DFT results

compound & space group & functional & ΔH$_f$ [eV atom⁻¹] \\
\hline
cubic LuB$_3$C$_3$ & No. 223 & DFT-r2SCAN & -0.05 \\